DFT results

GaN in the flat-layer P6_3/mmc-type hexagonal structure (planarity imposed), with Li on 4.17% and Ti on 8.33% of cation sites, 0 GPa, Ga42Ti4Li2N48 quasirandom supercell, single configuration by r2SCAN+rVV10 -> effective coordination number of N 3.7, mean bond length of N 1.954 Å
AlN in the flat-layer P6_3/mmc-type hexagonal structure (planarity imposed), with Zn on 8.33% and Hf on 8.33% of cation sites, pinned to the wurtzite polymorph's (0001) surface mesh, biaxial in-plane strain of -1%, cation disorder from a single Al40Zn4Hf4N48 SQS by r2SCAN+rVV10 -> effective coordination number of N 3.3, mean bond length of N 1.826 Å
layered hexagonal (held flat) AlN with Sr on 4.17% of the cation sites and Zr on 4.17% of the cation sites, stress-free, one quasi-random Al44Sr2Zr2N48 cell by r2SCAN+rVV10 -> effective coordination number of N 4.4, mean bond length of N 1.959 Å
AlN in the flat-layer P6_3/mmc-type hexagonal structure (planarity imposed), with Ca on 25% and Sn on 25% of cation sites, 0 GPa, Al24Ca12Sn12N48 quasirandom supercell, single configuration by r2SCAN+rVV10 -> effective coordination number of N 3.8, mean bond length of N 2.047 Å
rock-salt AlN co-doped with 4.17 at.% B and 4.17 at.% Y (cation basis), 0 GPa, Al44B2Y2N48 quasirandom supercell, single configuration by r2SCAN+rVV10 -> effective coordination number of N 5.2, mean bond length of N 1.971 Å
AlN in the flat-layer P6_3/mmc-type hexagonal structure (planarity imposed), with Li on 4.17% and Ta on 4.17% of cation sites, 0 GPa, Al44Li2Ta2N48 quasirandom supercell, single configuration by r2SCAN+rVV10 -> effective coordination number of N 4.6, mean bond length of N 1.950 Å